Calculated properties

DFT-r2SCAN predicts that Ba4SrMg3Si4 [No. 6] has a Sr–neighbour distance averaged over the 4 closest atoms of 3.135 Å and a Mg–neighbour distance averaged over the 4 closest atoms of 2.959 Å.